Relaxed structures from a DFT study of C on Si's site next to S on O's site in SiO2 (P3221)

They can include metastable forms and reference structures, such as a clean host or a free molecule. Learned potentials proposed many of the starting structures, and made any amorphous part.

A periodic cell (CO95SSi47, charge +1, net moment 1 μB), relaxed in HSE06:
144
Lattice="-12.4556 4.3147 0 -2.4911 -12.9442 0 7.4733 4.3147 10.9336" pbc="T T T"
Si -8.591 -6.403 -0.001
Si -6.194 -2.055 0.006
Si -11.082 -1.984 0.021
Si -8.72 2.291 0.025
O -7.127 -6.19 0.631
O -2.21 -6.138 0.604
S -12.112 -5.574 0.609
O -2.438 -11.471 0.679
O -4.835 -10.431 0.669
O -4.771 -1.756 0.698
O -12.236 2.539 0.713
O -7.314 2.595 0.742
O -9.673 -1.753 0.753
O -7.221 -2.578 1.137
O -2.282 -2.495 1.073
O -12.175 -2.429 1.121
O -9.767 1.729 1.107
O -4.832 1.814 1.095
O -9.548 -6.939 1.196
O -4.665 -6.848 1.185
Si -3.729 -10.951 1.692
Si -6.123 -6.595 1.829
Si -1.168 -6.508 1.777
Si -3.697 -2.237 1.798
Si -11.172 2.048 1.827
Si -6.231 2.108 1.84
Si -8.632 -2.286 1.859
Si -10.93 -6.653 1.965
O -11.558 -8.022 2.523
O -1.594 -7.877 2.504
O -9.163 -3.647 2.55
O -4.165 -3.603 2.506
O 0.773 -3.605 2.548
O -6.706 0.744 2.547
O -1.645 0.672 2.488
O -6.597 -7.947 2.569
O -3.278 -9.804 2.691
O -6.058 -5.391 2.9
O -1.153 -5.333 2.872
O -3.553 -1.077 2.912
O 1.475 -1.117 2.94
O -6.047 3.262 2.949
O -8.478 -1.153 2.99
O -10.818 -5.622 3.19
Si -2.514 -8.666 3.556
Si -5.071 -4.339 3.62
Si -0.191 -4.295 3.637
Si -2.616 0.014 3.624
Si -7.588 -8.598 3.668
Si -10.028 -4.325 3.729
Si -7.57 -0.018 3.674
Si -10.012 4.261 3.661
O -3.56 -7.68 4.295
O -8.503 -7.436 4.316
O -11.124 -3.287 4.29
O -3.53 1.163 4.284
O -5.96 -3.255 4.41
O -1.112 -3.2 4.373
O -8.525 1.031 4.43
O 1.505 1.053 4.357
O -1.594 -9.365 4.669
O -4.114 -5.12 4.657
O 0.715 -5.064 4.723
O -6.582 -0.707 4.748
O -1.722 -0.677 4.77
O -9.072 3.568 4.776
O -4.237 3.622 4.832
O -9.064 -4.883 4.9
Si -3.662 -6.481 5.386
Si 1.233 -6.427 5.392
Si 1.34 2.237 5.442
Si -8.631 -6.328 5.485
Si -6.141 -2.069 5.481
Si -1.235 -2.04 5.483
Si -8.659 2.201 5.526
Si -3.712 2.238 5.478
O -9.736 -1.898 5.968
O -2.226 -6.242 6.074
O -7.199 -6.112 6.178
O 0.193 -1.761 6.165
O -2.297 2.483 6.2
O 2.745 2.501 6.174
O -4.761 -1.772 6.251
O -7.272 2.388 6.325
O 0.228 1.846 6.539
O -4.717 -6.855 6.552
O 0.261 -6.859 6.601
O -7.248 -2.515 6.575
O -2.286 -2.511 6.622
O 2.672 -2.524 6.597
O -4.767 1.682 6.573
O -7.213 6.095 6.572
Si -8.726 -2.261 7.151
Si -6.13 -6.585 7.273
Si -1.19 -6.606 7.256
Si 1.251 -2.233 7.284
Si 3.815 2.028 7.279
Si -1.176 2.085 7.292
Si -3.677 -2.185 7.361
Si -6.131 1.968 7.378
O -1.636 -7.942 8.03
O 3.28 -7.859 8.012
O 0.769 -3.604 7.971
O 3.33 0.67 7.996
O -4.125 5.017 8.003
O 3.746 -5.277 8.123
O -1.559 0.718 8.055
O -4.209 -3.484 8.172
O -6.56 0.612 8.198
O -1.13 -5.386 8.314
O -6.019 -5.391 8.375
O 1.393 -1.074 8.394
O -3.499 -1.004 8.434
O -5.936 3.157 8.446
O 3.95 3.194 8.384
O -1.077 3.28 8.374
Si -7.757 -0.065 9.021
Si 2.359 -8.632 9.093
Si -0.18 -4.318 9.053
Si 2.364 -0.003 9.102
Si -5.049 4.32 9.126
Si -0.138 4.353 9.122
Si -5.166 -4.295 9.152
Si -2.522 0.051 9.164
O -6.293 -3.158 9.741
O 1.382 -7.584 9.827
O -1.101 -3.218 9.783
O 1.457 1.122 9.809
O -3.444 1.194 9.824
O -6.02 5.415 9.802
O -1.046 5.525 9.776
O 3.887 -3.304 9.862
O 0.75 -5.048 10.152
O -7.2 -1.185 10.172
O 3.281 -0.754 10.201
O 5.834 3.636 10.182
O -1.636 -0.704 10.288
O 0.725 3.62 10.271
O -4.087 3.7 10.259
O -4.338 -4.941 10.356
C -6.948 -2.389 10.514
Si 1.204 -6.395 10.894
Si 3.799 -2.084 10.932
Si 6.284 2.263 10.911

A periodic cell (CO95SSi47), relaxed in HSE06:
144
Lattice="-12.4556 4.3147 0 -2.4911 -12.9442 0 7.4733 4.3147 10.9336" pbc="T T T"
Si -6.155 -10.716 0.032
Si -13.667 -6.369 0.002
Si -8.683 -6.378 0.01
Si -3.656 -6.379 0.039
Si -1.154 -2.086 0.003
Si -8.677 2.219 0.044
O -4.734 -10.415 0.728
O -7.252 -6.128 0.702
O -12.267 -6.002 0.719
O -9.725 -1.818 0.703
O -4.73 -1.715 0.67
O -7.222 2.482 0.68
O -2.255 -6.128 0.798
O -12.213 2.379 0.793
O -7.205 -2.474 1.049
O -2.25 -11.146 1.145
O -4.753 -6.851 1.121
O -9.779 -6.734 1.14
O -12.215 -2.548 1.091
O -2.275 -2.503 1.084
O -9.696 1.767 1.205
O -4.727 1.821 1.171
Si -3.674 -10.886 1.848
Si -6.178 -6.578 1.814
Si -8.612 -2.244 1.788
Si -3.693 -2.227 1.789
Si -6.169 2.082 1.833
Si -1.144 -6.612 1.867
Si -11.195 -6.428 1.853
Si -11.121 1.999 1.919
O -6.641 -7.941 2.532
O -9.007 -3.641 2.492
O -4.214 -3.588 2.477
O -1.658 0.686 2.542
O -1.629 -7.982 2.562
O -11.683 -7.776 2.593
O -6.633 0.731 2.567
O -11.504 0.649 2.723
O -6.064 -5.404 2.913
O -11.036 -5.227 2.936
O -8.488 -1.083 2.897
O -3.558 -1.092 2.922
O 1.459 -1.075 2.939
O -6.091 3.28 2.912
O -3.546 -9.732 2.968
O -0.913 -5.5 3.015
Si -7.606 -8.608 3.637
Si -5.132 -4.29 3.603
Si -10.009 -4.185 3.631
Si -7.585 0.014 3.65
Si -2.579 -0.041 3.647
Si -2.589 -8.648 3.676
Si -10.085 4.352 3.661
Si 0.034 -4.459 3.794
O -10.784 -2.85 4.18
O -8.497 -7.456 4.329
O -6.074 -3.205 4.328
O -3.512 -7.518 4.361
O -8.543 1.098 4.358
O -3.485 1.052 4.405
O 1.384 1.056 4.419
O -0.902 -3.386 4.543
O -4.181 -4.988 4.7
O -1.635 -0.831 4.686
O -9.111 3.639 4.733
O -4.21 3.581 4.737
O -1.68 -9.363 4.797
O -9.195 -4.937 4.801
O -6.651 -0.68 4.766
O 0.938 -5.187 4.959
C 1.508 -6.382 5.31
Si -3.692 -6.331 5.436
Si -8.665 -6.318 5.46
Si -6.208 -2.063 5.46
Si -1.16 -2.126 5.515
Si -3.687 2.245 5.469
Si 1.278 2.223 5.522
Si -8.665 2.272 5.458
O -9.735 -1.814 5.921
O -2.282 -5.994 6.142
O -7.25 -6.05 6.182
O -4.793 -1.852 6.195
O 2.7 2.431 6.243
O -7.239 2.526 6.163
O -2.281 2.57 6.187
O 0.209 -1.747 6.272
S 0.484 -7.411 6.471
O -7.315 -2.505 6.546
O -4.763 -6.791 6.553
O -2.286 -2.538 6.592
O 2.711 -2.485 6.572
O -4.757 1.77 6.577
O 0.196 1.795 6.632
O -7.23 6.115 6.559
Si -8.769 -2.227 7.186
Si -6.181 -6.557 7.282
Si -1.261 -6.537 7.26
Si -3.709 -2.297 7.301
Si 1.316 -2.232 7.336
Si -6.179 2.046 7.279
Si 3.826 2.018 7.319
Si -1.239 2.054 7.304
O -1.744 0.668 7.942
O -1.864 -7.857 7.966
O 3.251 -7.873 7.978
O -4.165 -3.665 8.02
O 3.414 0.633 8.027
O -6.681 0.685 7.974
O -4.173 5.005 7.957
O 0.839 -3.587 8.057
O 3.797 -5.322 8.25
O -6.045 -5.44 8.436
O -1.043 -5.378 8.351
O -3.587 -1.14 8.418
O -6.027 3.196 8.399
O 1.49 -1.096 8.461
O -1.114 3.172 8.459
O 3.987 3.154 8.453
Si -7.663 -0.007 9.049
Si 2.416 -8.649 9.127
Si -5.096 -4.349 9.145
Si -0.109 -4.322 9.13
Si -2.629 -0.035 9.089
Si 2.445 -0.002 9.146
Si -5.079 4.297 9.092
Si -0.192 4.315 9.116
O 3.939 -3.194 9.824
O -3.547 1.065 9.818
O 1.51 1.141 9.784
O -6.012 5.387 9.821
O 1.468 -7.614 9.915
O -1.078 -3.277 9.886
O -6.011 -3.248 9.871
O -1.144 5.356 9.882
O -6.766 -0.778 10.143
O 0.823 -5.073 10.206
O -1.647 -0.723 10.166
O -4.134 3.597 10.197
O 5.926 3.608 10.187
O 0.85 3.66 10.156
O -4.174 -5.052 10.263
O 3.35 -0.678 10.296
Si -3.668 2.234 10.918
Si 1.34 2.309 10.878

A periodic cell (CO95SSi47, charge +1, net moment 1 μB), relaxed in DD-r2SCAN (41.7% exact exchange):
144
Lattice="-12.2604 4.2471 0 -2.4521 -12.7414 0 7.3562 4.2471 10.7833" pbc="T T T"
Si -8.432 -6.262 -0.001
Si -3.595 -6.266 0.006
Si -6.071 -1.989 0.01
Si -10.882 -1.91 0.017
Si -8.561 2.281 0.023
O -4.713 -10.261 0.633
O -6.964 -6.081 0.596
O -2.125 -6.021 0.569
S -11.888 -5.478 0.575
O -2.356 -11.294 0.705
O -9.46 -1.706 0.703
O -4.635 -1.718 0.657
O -11.987 2.524 0.666
O -7.143 2.563 0.695
O -11.928 -2.358 1.142
O -2.185 -2.446 1.11
O -9.56 1.712 1.129
O -4.704 1.781 1.125
O -9.353 -6.808 1.204
O -4.542 -6.728 1.208
O -7.05 -2.523 1.162
Si -3.658 -10.8 1.681
Si -6.009 -6.505 1.81
Si -1.126 -6.415 1.754
Si -8.477 -2.261 1.834
Si -3.616 -2.22 1.783
Si -10.978 2.008 1.802
Si -6.117 2.057 1.82
Si -10.741 -6.562 1.946
O -1.575 -7.797 2.414
O -4.115 -3.59 2.433
O -1.65 0.622 2.431
O -11.372 -7.929 2.465
O -6.509 -7.858 2.502
O -9.038 -3.619 2.476
O 0.73 -3.575 2.467
O -6.622 0.696 2.48
O -3.244 -9.689 2.717
O -5.983 -5.341 2.906
O -1.154 -5.292 2.886
O -3.521 -1.106 2.931
O 1.44 -1.126 2.941
O -5.975 3.179 2.95
O -8.368 -1.167 2.992
O -10.67 -5.557 3.178
Si -2.483 -8.516 3.508
Si -7.487 -8.459 3.622
Si -5.015 -4.258 3.575
Si -0.207 -4.218 3.589
Si -7.483 -0.006 3.63
Si -2.602 0.014 3.591
Si -9.868 4.208 3.617
Si -9.893 -4.25 3.674
O -3.508 -7.494 4.196
O -8.387 -7.283 4.232
O -10.971 -3.195 4.203
O 1.47 1.101 4.248
O -3.503 1.177 4.209
O -5.891 -3.138 4.302
O -1.114 -3.104 4.283
O -8.428 1.073 4.328
O -1.574 -9.151 4.652
O -4.074 -4.977 4.651
O 0.706 -4.929 4.691
O -6.513 -0.634 4.74
O -1.704 -0.618 4.752
O -8.953 3.57 4.766
O -4.18 3.607 4.8
O -8.935 -4.765 4.852
Si -3.582 -6.341 5.317
Si 1.236 -6.294 5.317
Si -8.471 -6.196 5.41
Si -6.028 -1.998 5.41
Si -1.191 -1.98 5.416
Si -3.63 2.233 5.412
Si 1.351 2.242 5.366
Si -8.504 2.199 5.458
O -9.529 -1.865 5.844
O -2.138 -6.119 5.962
O -7.023 -5.997 6.044
O 0.255 -1.733 6.043
O -4.628 -1.728 6.125
O -2.192 2.464 6.064
O 2.771 2.474 6.05
O -7.091 2.352 6.189
O -4.586 -6.752 6.5
O 0.31 -6.731 6.545
O -7.082 -2.47 6.529
O -4.621 1.674 6.544
O 0.292 1.825 6.489
O -7.035 6.017 6.531
O -2.19 -2.462 6.578
O 2.697 -2.48 6.57
Si -8.573 -2.25 7.049
Si -6.014 -6.5 7.167
Si -1.15 -6.51 7.16
Si 1.255 -2.215 7.193
Si -1.129 2.041 7.185
Si 3.781 1.981 7.185
Si -3.6 -2.162 7.264
Si -6.012 1.923 7.287
O 0.743 -3.583 7.832
O 3.261 0.623 7.846
O -4.092 4.9 7.838
O -1.626 -7.851 7.878
O 3.211 -7.789 7.855
O -1.554 0.672 7.893
O -4.17 -3.462 8.015
O 3.655 -5.237 8.05
O -6.472 0.568 8.057
O -1.13 -5.335 8.25
O -5.944 -5.353 8.301
O 1.346 -1.088 8.323
O 3.863 3.104 8.322
O -1.072 3.19 8.301
O -3.46 -1.019 8.367
O -5.877 3.084 8.378
Si -0.198 -4.239 8.939
Si -7.658 -0.069 8.903
Si 2.296 -8.489 8.97
Si -5.107 -4.23 9.03
Si 2.308 0.005 8.979
Si -2.494 0.066 9.036
Si -4.995 4.265 8.997
Si -0.148 4.29 8.998
O 1.338 -7.405 9.646
O -6.223 -3.092 9.579
O -1.103 -3.11 9.617
O 1.419 1.152 9.643
O -5.941 5.386 9.636
O -1.045 5.473 9.612
O 3.814 -3.213 9.708
O -3.398 1.227 9.655
O 0.714 -4.911 10.072
O -7.104 -1.145 10.074
O 3.22 -0.693 10.097
O 5.718 3.637 10.091
O -4.03 3.7 10.14
O -4.273 -4.825 10.24
O -1.603 -0.632 10.177
O 0.716 3.615 10.165
C -6.84 -2.343 10.385
Si 1.199 -6.264 10.753
Si 6.205 2.266 10.768

A periodic cell (CO95SSi47), relaxed in DD-r2SCAN (41.7% exact exchange):
144
Lattice="-12.2604 4.2471 0 -2.4521 -12.7414 0 7.3562 4.2471 10.7833" pbc="T T T"
Si -6.042 -10.519 0.023
Si -8.537 -6.251 0.006
Si -3.583 -6.246 0.04
Si -1.119 -2.038 0.011
Si -8.522 2.223 0.038
O -7.093 -6.027 0.647
O -9.515 -1.793 0.643
O -4.598 -1.687 0.608
O -7.053 2.461 0.617
O -4.609 -10.241 0.672
O -2.165 -6.029 0.749
O -12.028 -5.908 0.669
O -11.964 2.333 0.742
O -4.631 -6.738 1.144
O -11.965 -2.515 1.117
O -2.187 -2.472 1.122
O -7.032 -2.43 1.083
O -2.168 -10.976 1.158
O -9.579 -6.633 1.161
O -9.481 1.757 1.228
O -4.602 1.797 1.186
Si -3.603 -10.737 1.814
Si -6.071 -6.494 1.784
Si -1.106 -6.534 1.842
Si -11.008 -6.35 1.826
Si -8.459 -2.227 1.763
Si -3.626 -2.217 1.761
Si -6.057 2.032 1.795
Si -10.921 1.942 1.893
O -6.565 -7.858 2.45
O -8.888 -3.618 2.428
O -4.181 -3.572 2.4
O -1.622 -7.9 2.49
O -11.523 -7.695 2.52
O -1.664 0.634 2.454
O -6.558 0.679 2.468
O -11.321 0.583 2.645
O -6.004 -5.358 2.909
O -10.887 -5.179 2.928
O -8.384 -1.099 2.892
O -3.537 -1.116 2.916
O 1.409 -1.102 2.944
O -6.02 3.183 2.908
O -3.514 -9.623 2.959
O -0.917 -5.456 3.012
Si -5.089 -4.219 3.549
Si -7.512 -8.473 3.582
Si -2.576 -8.512 3.623
Si -9.873 -4.121 3.581
Si -7.491 0.024 3.588
Si -2.57 -0.039 3.588
Si -9.96 4.287 3.615
Si 0.028 -4.399 3.744
O -10.635 -2.785 4.102
O -3.488 -7.358 4.25
O -8.39 -7.303 4.229
O -6.013 -3.107 4.227
O -8.427 1.134 4.255
O -3.46 1.08 4.297
O 1.323 1.087 4.316
O -0.886 -3.295 4.445
O -4.149 -4.863 4.671
O -1.631 -0.773 4.652
O -6.558 -0.614 4.722
O -9 3.632 4.717
O -4.158 3.574 4.707
O -1.684 -9.169 4.774
O -9.063 -4.824 4.767
O 0.921 -5.087 4.922
C 1.496 -6.275 5.24
Si -8.512 -6.201 5.382
Si -3.629 -6.207 5.352
Si -1.116 -2.063 5.438
Si -6.092 -1.993 5.376
Si -3.612 2.237 5.389
Si 1.267 2.213 5.447
Si -8.512 2.265 5.385
O -9.54 -1.799 5.813
O -2.204 -5.897 6.011
O -7.074 2.497 6.041
O -7.085 -5.957 6.057
O -4.659 -1.815 6.055
O 0.267 -1.697 6.146
O 2.708 2.386 6.108
O -2.191 2.53 6.06
S 0.521 -7.299 6.414
O -4.64 -6.69 6.497
O -2.191 -2.494 6.541
O 2.726 -2.453 6.524
O -7.149 -2.44 6.49
O -4.63 1.748 6.522
O -7.063 6.011 6.504
O 0.245 1.771 6.591
Si -8.612 -2.208 7.091
Si -6.069 -6.477 7.181
Si -1.244 -6.457 7.153
Si -3.632 -2.279 7.191
Si 1.316 -2.217 7.236
Si -6.065 1.997 7.178
Si -1.206 2.003 7.205
Si 3.783 1.963 7.214
O -1.867 -7.777 7.81
O 3.219 -7.795 7.846
O -6.596 0.638 7.824
O -1.738 0.619 7.794
O -4.125 4.887 7.816
O -4.122 -3.646 7.859
O 0.79 -3.572 7.891
O 3.337 0.586 7.885
O 3.706 -5.267 8.174
O -1.063 -5.339 8.275
O -3.557 -1.159 8.332
O -5.953 3.107 8.325
O -5.972 -5.393 8.353
O 1.452 -1.127 8.394
O -1.133 3.088 8.38
O 3.913 3.074 8.361
Si -7.57 0.005 8.925
Si 2.367 -8.513 9.002
Si -5.041 -4.273 9.01
Si -0.141 -4.252 8.996
Si -2.619 -0.03 8.959
Si 2.382 0.002 9.026
Si -5.024 4.231 8.971
Si -0.225 4.251 8.989
O 3.853 -3.086 9.647
O -3.524 1.096 9.634
O 1.454 1.161 9.612
O 1.427 -7.45 9.733
O -1.091 -3.178 9.703
O -5.945 -3.145 9.678
O -5.947 5.341 9.651
O -1.157 5.326 9.706
O -6.685 -0.71 10.05
O 0.787 -4.943 10.097
O -1.654 -0.661 10.067
O -4.09 3.587 10.103
O 0.805 3.646 10.051
O 5.81 3.587 10.095
O -4.13 -4.915 10.157
O 3.281 -0.612 10.199
Si 1.334 2.299 10.726
Si -6.086 -1.995 10.779
Si -3.593 2.222 10.766

A periodic cell (CO95SSi47, charge +1, net moment 1 μB), relaxed in r2SCAN:
144
Lattice="-12.2978 4.2601 0 -2.4596 -12.7802 0 7.3787 4.2601 10.8319" pbc="T T T"
Si -3.602 -6.27 0.006
Si -6.082 -1.983 0.009
Si -10.912 -1.908 0.013
Si -8.58 2.299 0.021
O -4.704 -10.286 0.623
O -6.965 -6.089 0.583
O -2.107 -6.034 0.552
S -11.912 -5.488 0.564
O -4.621 -1.713 0.638
O -11.998 2.538 0.645
O -2.326 -11.337 0.731
O -9.463 -1.702 0.677
O -7.136 2.584 0.672
O -2.164 -2.469 1.141
O -9.365 -6.836 1.223
O -4.533 -6.76 1.23
O -7.046 -2.538 1.186
O -11.939 -2.376 1.17
O -9.561 1.711 1.155
O -4.692 1.766 1.15
Si -3.661 -10.845 1.696
Si -6.022 -6.539 1.819
Si -1.123 -6.449 1.765
Si -8.5 -2.278 1.837
Si -3.622 -2.239 1.792
Si -11.005 2.004 1.809
Si -6.131 2.048 1.824
Si -10.783 -6.588 1.946
O -1.585 -7.854 2.405
O -4.135 -3.631 2.419
O -1.653 0.585 2.422
O -11.41 -7.979 2.458
O -6.533 -7.916 2.489
O -9.075 -3.658 2.457
O 0.732 -3.617 2.452
O -6.655 0.665 2.461
O -3.283 -9.739 2.773
O -6.021 -5.381 2.946
O -1.177 -5.331 2.924
O -8.423 -1.191 3.026
O -3.552 -1.132 2.971
O 1.418 -1.146 2.976
O -6.015 3.163 2.987
O -10.741 -5.582 3.203
Si -2.505 -8.539 3.535
Si -7.52 -8.492 3.638
Si -5.045 -4.27 3.591
Si -0.215 -4.232 3.604
Si -7.526 -0.007 3.642
Si -2.616 0.009 3.609
Si -9.913 4.223 3.633
Si -9.941 -4.263 3.681
O -3.541 -7.491 4.203
O -8.433 -7.298 4.233
O -11.022 -3.185 4.203
O 1.449 1.127 4.24
O -3.53 1.195 4.204
O -5.94 -3.126 4.291
O -1.135 -3.094 4.276
O -8.486 1.096 4.317
O -1.586 -9.146 4.708
O -4.091 -4.953 4.703
O 0.711 -4.912 4.738
O -6.544 -0.605 4.782
O -1.706 -0.591 4.798
O -8.992 3.611 4.813
O -4.192 3.642 4.843
O -8.972 -4.765 4.877
Si 1.249 -6.3 5.345
Si -3.587 -6.338 5.35
Si -8.492 -6.21 5.431
Si -6.044 -1.992 5.431
Si -1.181 -1.977 5.44
Si -3.628 2.248 5.434
Si 1.361 2.259 5.394
Si -8.525 2.215 5.479
O -9.532 -1.857 5.855
O -2.117 -6.117 5.972
O -7.018 -5.999 6.044
O 0.291 -1.734 6.048
O -4.614 -1.724 6.123
O -2.163 2.486 6.061
O 2.809 2.491 6.054
O -7.079 2.367 6.176
O 0.325 1.814 6.548
O -4.574 -6.768 6.563
O 0.337 -6.759 6.597
O -7.078 -2.487 6.58
O -2.166 -2.481 6.626
O 2.74 -2.502 6.629
O -4.599 1.668 6.595
O -7.028 6.027 6.585
Si -8.592 -2.272 7.085
Si -6.032 -6.52 7.202
Si -1.147 -6.538 7.195
Si 1.271 -2.237 7.229
Si -1.125 2.035 7.217
Si 3.8 1.976 7.219
Si -3.604 -2.185 7.29
Si -6.022 1.922 7.31
O 0.745 -3.627 7.847
O -1.638 -7.906 7.887
O 3.218 -7.856 7.86
O -1.574 0.642 7.898
O 3.268 0.594 7.859
O -4.111 4.892 7.85
O -4.184 -3.515 8.011
O 3.643 -5.283 8.122
O -6.492 0.544 8.068
O -1.152 -5.374 8.318
O -6.003 -5.379 8.368
O -3.496 -1.052 8.43
O 1.334 -1.114 8.387
O -5.921 3.081 8.428
O 3.848 3.092 8.386
O -1.097 3.176 8.364
Si -7.691 -0.064 8.944
Si 2.29 -8.518 9.01
Si -0.207 -4.252 8.985
Si 2.305 0.007 9.021
Si -5.025 4.28 9.033
Si -0.159 4.302 9.037
Si -5.134 -4.241 9.069
Si -2.516 0.062 9.073
O -1.126 -3.1 9.639
O -6.237 -3.05 9.59
O -1.071 5.506 9.632
O 1.322 -7.404 9.66
O 3.801 -3.19 9.718
O -3.436 1.243 9.674
O 1.399 1.177 9.66
O -5.987 5.418 9.656
O 0.714 -4.894 10.151
O -7.134 -1.099 10.173
O 3.228 -0.655 10.174
O -1.604 -0.603 10.238
O -4.052 3.735 10.202
O 0.718 3.658 10.233
O 5.726 3.674 10.162
O -4.289 -4.813 10.303
C -6.832 -2.315 10.454
Si 1.21 -6.274 10.804
Si -1.076 -2.009 10.83
Si 6.228 2.28 10.817
